Simulation summary

Task: estimate the harmonic transition-state theory on RPBE//rev-vdW-DF2 result for the surface reaction MoOF4(ads) + Si(ads) → MoOF3(ads) + SiF(ads) on Mo(110) (remark: the saddle is mainly another motion than the bond's breaking).
Answer: log10 of the forward rate constant in s⁻¹ at 200 °C, per site at unit coverages 7.9, log10 of the forward rate constant in s⁻¹ at 300 °C, per site at unit coverages 8.8, log10 of the forward rate constant in s⁻¹ at 400 °C, per site at unit coverages 9.4 and 300 °C reverse rate constant per site at unit coverages, log10(k/s⁻¹) -2.8